DFT results

- monoclinic Rb3BAs2 (space group C2/c): derived from HSE06, and from the study of doping limits (r2SCAN, against HSE06's band edges) width of the Fermi-level window between the doping limits 2.40 eV
- cubic ordered In0.25Al0.75As (space group P-43m): derived from HSE06, and from the study of doping limits (r2SCAN+rVV10, against HSE06's band edges) width of the Fermi-level window between the doping limits 2.51 eV
- trigonal strontium magnesium arsenide (SrMg2As2) (space group P-3m1): derived from HSE06, and from the study of doping limits (r2SCAN+rVV10, against HSE06's band edges) width of the Fermi-level window between the doping limits 2.59 eV
- rhombohedral HgGa4Sb4Te (space group R3m): derived from HSE06, and from the study of doping limits (r2SCAN, against HSE06's band edges) width of the Fermi-level window between the doping limits 0.43 eV